Computed values

## GaAs(110)/Ba₃P₄(010) interface
r²SCAN+rVV10 results
work of separation per unit area: 0.796 J m⁻²
d_min (film–substrate): 2.40 angstrom
interface dipole (ID): 1.49 eV

## Si(111) covered by LuN(100), lattice match 2
r²SCAN+rVV10 with HSE06 band edges results
valence band step from Si to LuN: -0.346 eV
conduction band step from Si to LuN: -0.397 eV

## P-31c Ti6O(0001) on P63/mmc MoS2(0001)
r²SCAN+rVV10 with HSE06 band edges results
remark: this method failed a lab check: a barrier's change between two metals on one substrate
electron injection barrier: 0.699 eV
hole injection barrier: 0.747 eV

## I4/mmm WSi2(101) on P63/mmc MoS2(0001)
r²SCAN+rVV10 with HSE06 band edges results
remark: this method failed a lab check: a barrier's change between two metals on one substrate
electron injection barrier: 0.919 eV
hole injection barrier: 0.528 eV

## Cu₂GeTe₃(101) on GaS(0001)
r²SCAN+rVV10 with HSE06 band edges results
remark: this method failed a lab check: a barrier's change between two metals on one substrate
electron injection barrier: 0.620 eV
hole injection barrier: 1.66 eV

## Co₂FeSi(111)/Ag₂BaGeS₄(100) interface
r²SCAN+rVV10 results
d_min (film–substrate): 2.23 angstrom
interface dipole (ID): -0.327 eV

## YPt₃(111)/NbP(101) interface, lattice match 2
r²SCAN+rVV10 results
work of separation per unit area: 3.32 J m⁻²
d_min (film–substrate): 2.25 angstrom
contact potential V_c: -0.110 eV

## hexagonal MoTe₂(0001)/CaSc₂O₄(100) interface
r²SCAN+rVV10 results
work of separation per unit area: 0.365 J m⁻²
d_min (film–substrate): 3.15 angstrom
interface dipole (ID): 0.303 eV